CuAl2 (I4/mcm), Mg on Al's site / r2SCAN / Ω$_{rel}$ (supercell size: 192 sites): 4.3 Å^3 / distance from the point-defect atom to the closest copper atom: 2.63 Å / Mg defect-atom offset from the site center, Δr: 0.07 Å / net atomic charge of the Mg defect atom from Bader analysis: 1.58 e
4H-SiC(000$\bar{1}$) surface with each topmost C atom capped by one H atom, reacted atomic O (turned into OH (with H from the slab, on C)), coverage 1.02 × 10¹⁴ cm⁻² / r2SCAN on r2SCAN+rVV10 geometries (remark: other products may be lower) / vacuum level (VL) shift due to the adsorbate, referenced to the adsorbate-free surface: 0.26 eV
Ba3Sn5 (Cmcm), r2SCAN structure, axes b < a < c / r2SCAN+SOC / mean Fermi velocity v$_{F}$: 3.49 ×10⁵ m/s
InGaZnO$_{4}$ (P2/m), vacancy–aluminum defect pair ($\mathrm{V_{In}}$–$\mathrm{Al_{Zn}}$), Ga and Zn ordered in rows, charge -1, spin 1/2, on the In site with 6 O at a mean 2.19 Å, about Cs symmetry, nucleus: In with 6 O at 2.11 to 2.29 Å, 3.97 Å from the atom with the most spin, mean of 2 alike / PBEsol on HSE06 geometries / indium-115 quadrupole coupling constant eQV_zz/h: -131 MHz / net spin within the atom's Voronoi cell: 0.000 electrons
sinoite (Si$_{2}$ON$_{2}$), copper at an interstitial site ($\mathrm{Cu_{i}}$) / r2SCAN (remark: the spin is unsure; a lower state may be missing) / number of unpaired electrons in the +2 charge state: 1 / number of unpaired electrons in the +1 charge state: 0.0 / number of unpaired electrons in the -1 charge state: 0.0 / μ_Cu in the PAW sphere at defect charge state q = +2: 0.45 Bohr magnetons
bare amorphous HfO$_{2}$ substrate, MoCl5 adsorbed on a full inhibitor layer of butanethiol (bound by BuSH → C4H9S* + H*; 0.8 per nm²), at a gas pressure of 10 Pa, in a 1.19 nm² simulation cell / transition-state theory on rev-vdW-DF2//r2SCAN+rVV10 (remark: not checked against measurements; one patch of a glass that a learned potential made; with estimated vibrations) / log10 of the equilibrium fractional coverage by the intact molecule at 400 °C, ignoring reactions: 0.0
amorphous mixed oxide of indium, gallium and zinc in the atomic proportions 4:2:3, O atom (bonded to 3 In; to 4 In without the defect; 2.80 Å from the defect) at an O vacancy (charge +2; the missing O was bonded to 2 In, 1 Ga and 1 Zn; nearest metals Ga at 2.1 Å, In at 2.4 Å, In at 2.5 Å, Zn at 2.7 Å and In at 3.0 Å) / HSE06 on r2SCAN geometries (remark: such values missed their lab check; a learned potential made the glass) / ¹⁷O quadrupole coupling C_Q (eQV_zz/h): 5.13 MHz
F-covered Ru(0001) at a coverage of 4.0 F atoms/nm², starting from the clean surface, in-plane supercell area: 0.76 nm2 / r2SCAN+rVV10 / number of back bonds broken in the simulation cell: 0.0